Computed values

## ordered In0.625Ga0.375P0.5As0.5 (Cm), +1.5% equibiaxial strain in (010)
SevenNet-0 (machine-learned potential) results
V/N: 26.0 Å³/atom

## AlLiNiSc (F-43m)
BLYP results
V/N: 15.2 Å³/atom

## Kr (R-3m)
vdW-DF3-opt1 results
V/N: 42.3 Å³/atom

## GaAuNb (P63/mmc)
PET-MAD-S 1.6 (machine-learned potential) results
V/N: 16.7 Å³/atom

## In3B3N4P2 (Amm2), pressurized to 5 GPa
r2SCAN+D3(BJ) results
V/N: 13.8 Å³/atom

## WSe3 (Pm-3m)
rev-vdW-DF2 results
V/N: 29.9 Å³/atom

## RuNi3Cu3Al (R3m)
PET-OMat-S (machine-learned potential) results
V/N: 11.9 Å³/atom

## C4H12Cl2PtS2 (P21/c), pressurized to 1.5 GPa
HSE06+D3 results
V/N: 10.6 Å³/atom